Computed values

PBEsol run on Y2PdTe (R3m) finished: ΔE_f = -1.06 eV per atom
rVV10 run on SnPtS2Te2 (P2/m) (remark: doubtful: it relaxed to a cell whose proportions differ from the given one's by over 8%) finished: volume = 26.0 Å³ per atom
PET-OMat-S (machine-learned potential) run on WVC2 (P31m) finished: arithmetic mean of the Voigt and Reuss shear moduli = 138.6 GPa, Young's modulus (Voigt–Reuss–Hill average) = 358.6 GPa, elastic modulus C11 = 445.5 GPa, elastic modulus C12 = 243.5 GPa, elastic modulus C13 = 145.8 GPa, elastic modulus C33 = 651.6 GPa
HSE06 run on ordered Cs2PtSTe0.5Se0.5 (Cm), at 8 GPa finished: theoretical direct band gap = 2.252 eV
rVV10 run on Sn2HfSiO6 (R3) finished: m_h* (harmonic average over directions) = 0.516 mₑ, arithmetic mean of the Voigt and Reuss shear moduli = 27.89 GPa, Young's modulus (Voigt–Reuss–Hill average) = 69.67 GPa, elastic modulus C11 = 181.8 GPa, elastic modulus C12 = 68.04 GPa
PET-MAD-S 1.6 (machine-learned potential) run on NaKAuAs (sodium potassium gold arsenide) (Ama2) finished: lowest zone-center optical phonon frequency (negative if imaginary) = 50.23 cm-1
r2SCAN run on Nb5Pd intermetallic (Cmmm), -2% biaxial strain in the (010) plane finished: cell length a = 4.566 Å, lattice constant b = 13.81 Å, c = 3.254 Å, mass density = 9.244 g/cm3, average distance from each atom to its closest neighbor = 2.787 Å, shortest center-to-vertex distance in the Nb coordination polyhedron = 2.771 Å
optPBE-vdW run on K2PdO3 (potassium palladium oxide) (C2/m) finished: volume = 14.6 Å³ per atom